Simulation summary

Q: What does hybrid DFT (HSE06) give for Sb incorporated on the Mg sublattice (Sb_Mg) (site 1 of 3) in K2Mg3P4Si (C2, monoclinic) (site fraction 1/9)?
A: The theoretical widest gap near the Fermi level is 0.489 eV and the theoretical gap between filled and empty levels is 0.000 eV.